Task: estimate the PET-OMAD-S (machine-learned potential) result for an atomically thin sheet of In₃GaTe₂Se₂ (uniaxially strained in-plane by +2%, normal to a shortest lattice vector, remaining dimensions unchanged).
Answer: energy relative to the unstrained cell 2.009 meV/atom and uniaxial stress, positive in tension 0.886 N/m

Q: What does PBE+D3(BJ) give for trigonal HfSnO₄ in P-3m1 (biaxially strained by +1% in the (0001) plane)?
A: The energy relative to the unstrained cell is 3.186 meV/atom and the mean in-plane stress, positive in tension is 3.893 GPa.

Task: estimate the MACE-MPA-0 (machine-learned potential) result for SnSi4 in Cm (-1% biaxial strain in the (010) plane).
Answer: energy relative to the unstrained cell 2.161 meV/atom and mean in-plane stress, positive in tension -1.489 GPa

Q: What does PET-OMAD-S (machine-learned potential) give for hexagonal HfZr₃ in P6₃/mmc (biaxially strained by +1.6% in the (0001) plane)?
A: The energy relative to the unstrained cell is 5.314 meV/atom and the mean in-plane stress, positive in tension is 2.405 GPa.

Q: What does MACE-MPA-0 (machine-learned potential) give for alpha-MnTe in P63/mmc (-1% uniaxial strain along [1-100])?
A: The energy relative to the unstrained cell is 0.336 meV/atom and the uniaxial stress, positive in tension is -0.456 GPa.

Q: What does EAM (force field) give for monoclinic AuAg in Pm ([010], [001] shear strain component = +2.25%)?
A: The energy relative to the unstrained cell is 0.739 meV/atom and the shear stress is 0.624 GPa.

Q: What does MACE-MPA-0 (machine-learned potential) give for TaNO in C2/m (+1.6% uniaxial strain along [001])?
A: The energy relative to the unstrained cell is 2.784 meV/atom and the uniaxial stress, positive in tension is 4.025 GPa.

Task: estimate the PET-OMAD-S (machine-learned potential) result for hexagonal Mo₃InTe₃ in P6₃/m (+1% uniaxial deformation along [11-20]).
Answer: energy relative to the unstrained cell 0.298 meV/atom and uniaxial stress, positive in tension 0.366 GPa